DFT results

Calculations on an H atom (neighbours Zn at 1.79 Å (which has 3 O), In at 1.86 Å (5 O); nearest O at 2.60 and 2.64 Å) at interstitial H (charge -1; as H on metal; nearest metals Zn at 1.8 Å, In at 1.9 Å, In at 2.8 Å, Ga at 2.8 Å and In at 3.1 Å) in a-InGaZnO₄ (low density, 5.24 g/cc) with LAK on r2SCAN geometries (remark: such values missed their lab check, which had only other elements; a learned potential made the glass; usually not the lowest form at this charge) yield a ²H NMR quadrupolar coupling parameter C_Q of 0.055 MHz and an asymmetry η_Q of the quadrupole coupling tensor of 0.17.